Calculated properties

formula	symmetry	system	functional	remark	result
Mo(110)/Ta2ON/Mo(110) heterostructure with bcc Mo and a melt-and-quench Ta2ON layer of about 10 Å	-	mean of 3 small-cell samples, bottom→top, close-packed rows parallel	r2SCAN	this method missed its lab check; a learned potential made the glass; the film is partly ordered	W_sep,rigid at the weakest cut 4.18 J/m²; relaxed W_sep at the weakest rigid cut 2.11 J/m²
SiC (carborundum)	P63mc, hexagonal	(01-12) cleavage, 4H stacking, atoms of the cut plane partitioned between the two halves, both ending in carbon	r2SCAN+rVV10 on r2SCAN geometries	not checked against measurements; may depend on the slab's thickness; this cut was chosen for its relaxed work, and a flat one may break fewer bonds	rigid decohesion energy (sum over both surfaces, no relaxation) 9.81 J/m²
the hcp Ru(0001) / about 10 Å of melt-quenched TaN / hcp Ru(0001) junction	-	mean of 3 small samples, listed from the bottom up, close-packed rows parallel	r2SCAN	this method missed its lab check; a learned potential made the glass	W_sep,rigid at the weakest cut 4.64 J/m²; relaxed W_sep at the weakest rigid cut 2.34 J/m²
hcp Ru(0001) / about 10 Å of melt-quenched Ta2N / hcp Ru(0001) junction	-	lowest total energy among 3 small samples, stack order bottom → top, close-packed rows aligned parallel	r2SCAN	this method missed its lab check; a learned potential made the glass; the film is partly ordered; it has moments that may be an artifact	W_sep,rigid at the weakest cut 4.67 J/m²; relaxed W_sep at the weakest rigid cut 3.60 J/m²; rigid W_sep of the interface between lower Ru and Ta2N 5.46 J/m²; unrelaxed work of separation of the Ta2N/upper Ru interface 5.28 J/m²
NbAl3 (niobium trialuminide)	I4/mmm, tetragonal	(001) cleavage, D022 structure, cut between atomic planes 2.14 Å apart, with Al outermost on one side and Nb and Al on the other	r2SCAN	not checked against measurements	rigid decohesion energy (sum over both surfaces, no relaxation) 4.67 J/m²; maximum traction under rigid separation 30.0 GPa; crack opening at the maximum of the traction–separation curve 0.66 Å; rigid W_sep per broken bond 0.54 eV
the MnP-type NiSi(010) / about 10 Å of melt-quenched TiN / MnP-type NiSi(010) junction	-	mean of 3 small samples, listed from the bottom up, close-packed rows parallel	r2SCAN	this method missed its lab check; a learned potential made the glass	W_sep,rigid at the weakest cut 3.13 J/m²; relaxed W_sep at the weakest rigid cut 2.41 J/m²
bcc Mo(110) / about 7 Å of melt-quenched MoO2 / fcc Cu(111) junction	-	mean of 3 small samples, listed from the bottom up, matched at 11:14 surface cells, strained by up to 1.7%, each crystal's close-packed rows turned from the last one's by 4°	r2SCAN	this method missed its lab check; a learned potential made the glass; the film has reacted with the leads	W_sep,rigid at the weakest cut 1.48 J/m²; relaxed W_sep at the weakest rigid cut 1.02 J/m²
the fcc Ir(111) / about 15 Å of melt-quenched TaN / fcc Ir(111) junction	-	the lowest in energy of 3 small samples, listed from the bottom up, close-packed rows parallel, the two leads twinned	r2SCAN	this method missed its lab check; a learned potential made the glass	W_sep,rigid at the weakest cut 3.83 J/m²; relaxed W_sep at the weakest rigid cut 3.62 J/m²; rigid W_sep of the interface between lower Ir and TaN 6.81 J/m²; unrelaxed work of separation of the TaN/upper Ir interface 6.55 J/m²
the bcc Mo(110) / about 15 Å of melt-quenched TiN / bcc Mo(110) junction	-	the lowest in energy of 3 small samples, listed from the bottom up, close-packed rows parallel	r2SCAN	this method missed its lab check; a learned potential made the glass	W_sep,rigid at the weakest cut 4.50 J/m²; relaxed W_sep at the weakest rigid cut 3.47 J/m²; rigid W_sep of the interface between lower Mo and TiN 4.59 J/m²; unrelaxed work of separation of the TiN/upper Mo interface 5.84 J/m²
Mo(110)/W2B/Mo(110) heterostructure with bcc Mo and a melt-and-quench W2B layer of about 10 Å	-	lowest total energy among 3 small samples, stack order bottom → top, close-packed rows aligned parallel	RPBE	the same calculation in r2SCAN missed its lab check; a learned potential made the glass	W_sep,rigid at the weakest cut 5.29 J/m²; relaxed W_sep at the weakest rigid cut 4.90 J/m²; rigid W_sep of the interface between lower Mo and W2B 5.27 J/m²; unrelaxed work of separation of the W2B/upper Mo interface 5.89 J/m²
fcc aluminum(111) electrodes sandwiching roughly 10 Å of melt-quenched TaN	-	most stable of 3 small realizations, stack listed from the bottom, parallel close-packed rows, two leads twin-related	PBEsol	the same calculation in r2SCAN missed its lab check; a learned potential made the glass; the film is partly ordered	W_sep,rigid at the weakest cut 1.84 J/m²; rigid W_sep of the interface between lower Al and TaN 4.33 J/m²; unrelaxed work of separation of the TaN/upper Al interface 5.62 J/m²